Within SCAN, ordered ScSe0.5S0.5 in P4/mmm (remark: doubtful: it includes the strain energy of another functional's geometry) is found to have a ΔE_mix vs. Fm-3m ScS and Fm-3m ScSe of 26.74 meV/atom.